With HSE06+D3, we obtain for HoSeBr (No. 59) a D_calc of 6.21 g cm⁻³ and an energy above the lowest-energy combination of other phases of 29 meV per atom. Calculations on AlPd₂ (No. 65) with r2SCAN meta-GGA yield a D_calc of 9.20 g cm⁻³, an energy above the lowest-energy combination of other phases of 99 meV per atom, an atomization energy per atom of 4.66 eV atom⁻¹ and a D(E_F) of 0.26 per eV per atom. When AlPd2 (Pnma) is measured, the density is 9.339 g/cm³ (X-ray). With r²SCAN+rVV10, we obtain for PdIn31Sn16Se16 (P2) a D_calc of 5.52 g cm⁻³, an energy above the lowest-energy combination of other phases of 91 meV per atom, an atomization energy per atom of 3.16 eV atom⁻¹ and a D(E_F) of 0.07 per eV per atom. Calculations on PrNiBi (F-43m) with r2SCAN meta-GGA yield a D_calc of 9.28 g cm⁻³ and an energy above the lowest-energy combination of other phases of 89 meV per atom. With r2SCAN meta-GGA, we obtain for IrY₂ (No. 62) a D_calc of 8.37 g cm⁻³, an energy above the lowest-energy combination of other phases of 27 meV per atom, an atomization energy per atom of 5.86 eV atom⁻¹ and a D(E_F) of 1.00 per eV per atom. With r²SCAN+U, we obtain for V₄YGd₃O₁₆ (No. 21) a D_calc of 5.17 g cm⁻³ and an energy above the lowest-energy combination of other phases of 1 meV per atom. Calculations on NaSr7Mg16O24 (Cm) with PBE0 yield a D_calc of 4.01 g cm⁻³ and an energy above the lowest-energy combination of other phases of 96 meV per atom. With r2SCAN meta-GGA, we obtain for MoLaO₄ (No. 15) a D_calc of 6.01 g cm⁻³, an energy above the lowest-energy combination of other phases of 33 meV per atom and an atomization energy per atom of 6.37 eV atom⁻¹. With r²SCAN+rVV10, we obtain for Sn₃CuTi₅ (No. 193) a D_calc of 6.89 g cm⁻³, an energy above the lowest-energy combination of other phases of -16 meV per atom, an atomization energy per atom of 4.76 eV atom⁻¹ and a D(E_F) of 0.64 per eV per atom. With r2SCAN meta-GGA, we obtain for ZnY₆Ge₂S₁₄ (No. 143) a D_calc of 4.07 g cm⁻³, an energy above the lowest-energy combination of other phases of 11 meV per atom and an atomization energy per atom of 5.02 eV atom⁻¹. With r²SCAN+rVV10, we obtain for Zn₄CdSe₄S (No. 44) a D_calc of 5.24 g cm⁻³, an energy above the lowest-energy combination of other phases of 13 meV per atom and an atomization energy per atom of 3.02 eV atom⁻¹. With r2SCAN meta-GGA, we obtain for rock-salt tantalum(IV) carbide (No. 225) (NSP calculation) a D_calc of 14.43 g cm⁻³, an atomization energy per atom of 8.47 eV atom⁻¹ and a D(E_F) of 0.299 per eV per atom. In the lab, TaC (Fm-3m) shows a cohesive energy of 391 kcal/mol. In the lab, TaC (face-centred cubic, Fm-3m) shows a density of 14.3 g/cm³. With r²SCAN+rVV10, we obtain for stibioclaudetite (SbAsO3) (P21/c) a D_calc of 5.12 g cm⁻³, an energy above the lowest-energy combination of other phases of -15 meV per atom and an atomization energy per atom of 4.27 eV atom⁻¹. Calculations on potassium dithionate (K₂S₂O₆) (No. 150) with r2SCAN meta-GGA yield a D_calc of 2.29 g cm⁻³, an energy above the lowest-energy combination of other phases of 26 meV per atom and an atomization energy per atom of 4.22 eV atom⁻¹. Measurements on K2S2O6 (P321) find a density of 2.27 g/cm³ (hexagonal). With r²SCAN+rVV10, we obtain for L11 CuNi a D_calc of 9.44 g cm⁻³, an energy above the lowest-energy combination of other phases of 39 meV per atom, an atomization energy per atom of 4.48 eV atom⁻¹ and a D(E_F) of 0.57 per eV per atom. With r2SCAN meta-GGA, we obtain for SrGaSbO5 (P-1) (no spin) a D_calc of 5.57 g cm⁻³ and an atomization energy per atom of 4.91 eV atom⁻¹. Calculations on Ta₃BiO₉ (No. 11) with r2SCAN meta-GGA yield a D_calc of 8.87 g cm⁻³, an energy above the lowest-energy combination of other phases of 11 meV per atom and an atomization energy per atom of 6.76 eV atom⁻¹. Calculations on SnCdCu₂Te₃Se (No. 8) with r2SCAN meta-GGA yield a D_calc of 5.92 g cm⁻³, an energy above the lowest-energy combination of other phases of 23 meV per atom and an atomization energy per atom of 2.99 eV atom⁻¹. With r2SCAN meta-GGA, we obtain for Co₆Mn₅Ge (No. 164) a D_calc of 8.45 g cm⁻³, an energy above the lowest-energy combination of other phases of 46 meV per atom, an atomization energy per atom of 4.20 eV atom⁻¹ and a D(E_F) of 0.56 per eV per atom. Calculations on Ag₂BaSiS₄ (No. 23) with r2SCAN meta-GGA yield a D_calc of 4.56 g cm⁻³, an energy above the lowest-energy combination of other phases of -26 meV per atom and an atomization energy per atom of 4.10 eV atom⁻¹. With r²SCAN+U+rVV10, we obtain for VMnCuO₄ (No. 63) a D_calc of 4.82 g cm⁻³ and an energy above the lowest-energy combination of other phases of -2 meV per atom. Calculations on Al₃Zr₂C₄ (No. 194) with r2SCAN meta-GGA yield a D_calc of 4.79 g cm⁻³, an energy above the lowest-energy combination of other phases of -8 meV per atom, an atomization energy per atom of 6.45 eV atom⁻¹ and a D(E_F) of 0.10 per eV per atom. When Al3Zr2C4 (P63mc) is measured, the density is 4.73 g/cm³ (ceramic). Calculations on Mo₃Ta₂ (No. 139) with r2SCAN meta-GGA yield a D_calc of 13.09 g cm⁻³, an energy above the lowest-energy combination of other phases of 71 meV per atom, an atomization energy per atom of 6.69 eV atom⁻¹ and a D(E_F) of 0.50 per eV per atom. Calculations on FeYB₄ (No. 55) with r2SCAN meta-GGA yield a D_calc of 5.43 g cm⁻³, an energy above the lowest-energy combination of other phases of -21 meV per atom, an atomization energy per atom of 6.18 eV atom⁻¹ and a D(E_F) of 0.20 per eV per atom. With HSEsol, we obtain for CrPb₁₅Te₁₆ (No. 229) a D_calc of 8.25 g cm⁻³ and an energy above the lowest-energy combination of other phases of 28 meV per atom. Calculations on Bi₂Tl (No. 191) with r²SCAN+rVV10 yield a D_calc of 11.00 g cm⁻³, an atomization energy per atom of 2.46 eV atom⁻¹ and a D(E_F) of 0.46 per eV per atom. With r2SCAN meta-GGA, we obtain for Y4SiN3 (P63/mmc) a D_calc of 5.27 g cm⁻³, an energy above the lowest-energy combination of other phases of 115 meV per atom, an atomization energy per atom of 6.02 eV atom⁻¹ and a D(E_F) of 0.14 per eV per atom. With r²SCAN+rVV10, we obtain for SnBa₄S₅ (No. 79) a D_calc of 4.39 g cm⁻³, an energy above the lowest-energy combination of other phases of 40 meV per atom and an atomization energy per atom of 4.80 eV atom⁻¹. With r²SCAN+rVV10, we obtain for Ga₂Sc₆O (No. 164) a D_calc of 4.28 g cm⁻³, an energy above the lowest-energy combination of other phases of 15 meV per atom, an atomization energy per atom of 4.90 eV atom⁻¹ and a D(E_F) of 0.52 per eV per atom. Calculations on LaZrSb (P4/nmm) with r2SCAN meta-GGA yield a D_calc of 6.85 g cm⁻³, an atomization energy per atom of 5.02 eV atom⁻¹ and a D(E_F) of 0.535 per eV per atom. Calculations on Zn₄Pt₄La₃ (No. 71) with r²SCAN+rVV10 yield a D_calc of 10.95 g cm⁻³, an energy above the lowest-energy combination of other phases of -20 meV per atom, an atomization energy per atom of 4.93 eV atom⁻¹ and a D(E_F) of 0.49 per eV per atom. With r2SCAN meta-GGA, we obtain for GaNiV (No. 99) a D_calc of 7.84 g cm⁻³, an energy above the lowest-energy combination of other phases of 95 meV per atom, an atomization energy per atom of 4.31 eV atom⁻¹ and a D(E_F) of 0.54 per eV per atom.